Simulation summary

Calculations on an isolated Cu adatom on the clean, Ti-terminated TiN(111) surface with rev-vdW-DF2 (remark: the program warned about an electronic state) yield a distance to the nearest Ti atom (at its lowest site) of 2.57 Å, a height above the clean surface's outermost atom (at its lowest site) of 1.89 Å, a Bader charge (at its lowest site) of -0.66 e and a magnitude of its Hirshfeld spin moment (at its lowest site) of 0.09 μB. With PBEsol, we obtain for a single Mo adatom on one layer of pseudomorphic Ti on Ta(110) (remark: the program warned about an electronic state; the added element's arrangement is assumed) a distance to the nearest Ti atom (at the easiest hop's saddle) of 2.24 Å, a height above the clean surface's outermost atom (at the easiest hop's saddle) of 1.64 Å, a Bader charge (at the easiest hop's saddle) of -0.86 e and a magnitude of its Hirshfeld spin moment (at the easiest hop's saddle) of 0.24 μB. With PBEsol, we obtain for a single Mo adatom on Ti(0001) under 1.5% of biaxial tension (remark: functionals disagree on its spin) a distance to the nearest Ti atom (at the easiest hop's saddle) of 2.25 Å, a height above the clean surface's outermost atom (at the easiest hop's saddle) of 1.47 Å and a magnitude of its Hirshfeld spin moment (at the easiest hop's saddle) of 0.01 μB.